* ordered Sn0.5Ge0.5Te (space group Pmn21): rev-vdW-DF2 density of states within about 0.4 eV of the Fermi level 0.082 states/eV per atom
* ZrWCS (space group P-6m2), O dopant on a S site (next to 6 Zr), sublattice concentration 1/8: PBEsol density of states within about 0.4 eV of the Fermi level 0.393 states/eV per atom
* Co2Ni3Si10 (space group C2/m), Pt dopant on a Ni site (site 2 of 2), sublattice concentration 1/6: LDA density of states within about 0.4 eV of the Fermi level 0.197 states/eV per atom
* tellurium (space group P4/mmm): PBE+D3 density of states within about 0.4 eV of the Fermi level 0.585 states/eV per atom
* CuS, sheet: PBE (remark: doubtful: the average over energy may be far from the value at the Fermi level itself, and can even change the other way) density of states within about 0.4 eV of the Fermi level 0.398 states/eV per atom
* Hf2TiCN2 (space group I4mm), Sn dopant on a Ti site, sublattice concentration 1/5: PBEsol density of states within about 0.4 eV of the Fermi level 0.286 states/eV per atom
* CsOs2O6 (space group I41/amd), neutral vacant Cs site, supercell of 36 atoms: PBEsol (remark: doubtful: the average over energy may be far from the value at the Fermi level itself, and can even change the other way) density of states within about 0.4 eV of the Fermi level 0.602 states/eV per atom
* ordered Ta1.5Nb1.5CN2 (space group Cm), Si dopant on a C site (next to 4 Nb and 2 Ta), 16.7% Si-doped: PBEsol density of states within about 0.4 eV of the Fermi level 0.357 states/eV per atom
* MnCoPdNi (space group Pmmm): PW91 density of states within about 0.4 eV of the Fermi level 1.101 states/eV per atom, spin polarisation near the Fermi level -40.53 %, largest spin moment on one atom 3.578 μB
* Ti3C2Ge (space group P63/mmc), B dopant on a C site, 8.33% B-doped: r2SCAN density of states within about 0.4 eV of the Fermi level 0.283 states/eV per atom
* Fe3Co4 (space group I4mm), Pd substituting for Co (site 3 of 4), 5% Pd: PBEsol density of states within about 0.4 eV of the Fermi level 0.941 states/eV per atom, spin polarisation near the Fermi level -57.51 %, net spin moment of the cell 71.87 μB, largest spin moment on one atom 2.652 μB
* Y2Sc2Si3 (space group P-6m2), Sb dopant on a Si site (8-fold site), sublattice concentration 1/12: PBEsol density of states within about 0.4 eV of the Fermi level 0.609 states/eV per atom
* NiCuAl (space group Imm2), neutral antisite Al on the Cu sublattice, supercell of 27 atoms: AM05 density of states within about 0.4 eV of the Fermi level 0.432 states/eV per atom
* ordered Hf0.5Ti0.5S0.5Se1.5 (space group P3m1), Sb dopant on a Se site (site 3 of 3), sublattice concentration 1/12: PBE+D3(BJ) density of states within about 0.4 eV of the Fermi level 0.314 states/eV per atom
* Hf3CN2 (space group P21/m): PBEsol density of states within about 0.4 eV of the Fermi level 0.252 states/eV per atom
* NbWS2Se2 (space group Pm), P dopant on a S site (site 1 of 4), 25% P-doped: GFN1-xTB (tight binding) (remark: doubtful: the cells may differ in a second way, such as a distortion that only some of them made, so their differences needn't come from the stated change) density of states within about 0.4 eV of the Fermi level 0.676 states/eV per atom
* B8N7P (space group Pm), Si dopant on a B site (site 6 of 8), 6.25% Si-doped: GFN1-xTB (tight binding) (remark: doubtful: this method may have relaxed the cell to another structure than the given one) density of states within about 0.4 eV of the Fermi level 0.092 states/eV per atom
* HfTi2N3 (space group P-3m1), Mo dopant on a Ti site, 25% Mo-doped: LDA density of states within about 0.4 eV of the Fermi level 0.447 states/eV per atom
* ordered Mg0.5Cd0.5Cu2 (space group I-4m2): PBEsol density of states within about 0.4 eV of the Fermi level 0.383 states/eV per atom, energy of mixing from MgCu2 and CdCu2 in the Fd-3m structure -24.10 meV/atom
* ordered Ta0.5Nb0.5MoC (space group P3m1), N dopant on a C site (next to 6 Mo), 25% N-doped: PBE density of states within about 0.4 eV of the Fermi level 0.477 states/eV per atom
* Hf2Nb2Mo2C5 (space group Cm), W dopant on a Mo site (site 2 of 2), 25% W-doped: PBEsol density of states within about 0.4 eV of the Fermi level 0.346 states/eV per atom
* AlB2-type vanadium diboride, C dopant on a B site, sublattice concentration 1/16: LDA density of states within about 0.4 eV of the Fermi level 0.428 states/eV per atom
* Cu2NI (space group I-4m2): LDA density of states within about 0.4 eV of the Fermi level 0.601 states/eV per atom
* TaV2Mn3Sn2 (space group Amm2): LAK (remark: doubtful) density of states within about 0.4 eV of the Fermi level 0.715 states/eV per atom, spin polarisation near the Fermi level -7.57 %, largest spin moment on one atom 3.175 μB